Calculated properties

formula  space group  theory  result
CuGe$_{3}$La  P2/m  DFT-r2SCAN  absolute value of the nuclear quadrupole coupling constant of copper 5.19 MHz; position of the highest-frequency peak in the copper NQR spectrum 2.78 MHz
CeB3H12  Fm-3c  DFT-HSE06  calculated band gap 4.26 eV
Eu$_{5}$O$_{12}$Ru$_{2}$  C2/m  DFT-r2SCAN  linear pressure coefficient of E$_{g}$ 22.3 meV/GPa; calculated slope of E$_{g}$ versus the natural logarithm of volume -3.24 eV; calculated volume deformation potential of the minimum direct band gap -3.06 eV; logarithmic volume derivative of the magnetic moment 0.11; bulk modulus 145 GPa
CsHoSe$_{3}$Zn  Cmcm  r²SCAN+rVV10  number of 5p electrons per cesium atom in filled states 6.0; Cs 5p-band center vs. VBM (occupied states) -7.96 eV; number of 5d electrons per holmium atom in filled states 1.9; number of 3d electrons per zinc atom in filled states 10; Zn 3d-band center vs. VBM (occupied states) -6.44 eV; number of 4p electrons per selenium atom in filled states 4.9